We ran LDA on IrNiCu (space group I4mm, #107) and found that its lowest zone-centre optic mode frequency (negative when imaginary) is 147.7 cm-1. We ran r2SCAN on m-hafnium(IV) oxide and found that its lowest zone-centre optic mode frequency (negative when imaginary) is 113.0 cm-1, its mean κ$_{lat}$ (T = 300 K) is 12.45 W m-1 K-1 and its average κ$_L$ at room temperature (isotopically pure) is 12.50 W m-1 K-1. As measured, it has a thermal conductivity of 1.14 W/(m K) (monoclinic). We ran r2SCAN on MgPt2Cd (space group I4/mmm) and found that its lowest zone-centre optic mode frequency (negative when imaginary) is 104.2 cm-1. When YCo$_2$Si$_2$ (space group I4/mmm, #139) (on the lattice of CaCo2Si2) is calculated with PET-OMat-S (machine-learned potential), the lowest zone-centre optic mode frequency (negative when imaginary) is 163.6 cm-1. We ran SOGGA on TiAl3-type Pd$_3$In and found that its lowest zone-centre optic mode frequency (negative when imaginary) is 143.1 cm-1. We ran r2SCAN on K$_2$TlAsCl$_6$ (space group R3, #146) and found that its lowest zone-centre optic mode frequency (negative when imaginary) is 42.93 cm-1, its average high-frequency dielectric constant is 3.559 and its static refractive index n(0) averaged over directions is 1.887. When Y$_2$LuAlO$_6$ (space group R$\bar{3}$, #148) (+2% biaxial strain in the (10-10) plane) is calculated with r2SCAN, the lowest zone-centre optic mode frequency (negative when imaginary) is 130.2 cm-1, the average high-frequency dielectric constant is 3.944 and the static refractive index n(0) averaged over directions is 1.986. When GaAl$_5$PAs$_5$ (space group P3m1, #156) is calculated with PET-OMAD-S (machine-learned potential), the lowest zone-centre optic mode frequency (negative when imaginary) is 39.09 cm-1. When NbNiCo$_4$ (space group F$\bar{4}$3m, #216) is calculated with HSE06 (remark: doubtful: the run may have ended in a false, metastable or unconverged electronic or spin state), the lowest zone-centre optic mode frequency (negative when imaginary) is -487.0 cm-1. When Hg$_2$Mg$_2$S$_3$Se (space group Pmm2, #25) is calculated with PET-MAD-S 1.6 (machine-learned potential), the lowest zone-centre optic mode frequency (negative when imaginary) is 26.11 cm-1. We ran PBEsol on magnesium monoxide (space group R3m, #160) and found that its lowest zone-centre optic mode frequency (negative when imaginary) is 115.8 cm-1, its average high-frequency dielectric constant is 3.089, its static refractive index n(0) averaged over directions is 1.758 and its signed birefringence (n$_ε$ − n$_ω$) is 0.012. When MgO (Fm-3m) is measured, the refractive index is 1.74 (mean index). When MgO (phase not stated) is measured, the electronic permittivity is 2.95 (square of refractive index, labelled sodium D line). When LuPtP (space group P$\bar{6}$m2, #187) (on the lattice of YPtP) is calculated with HSE06, the lowest zone-centre optic mode frequency (negative when imaginary) is 57.84 cm-1.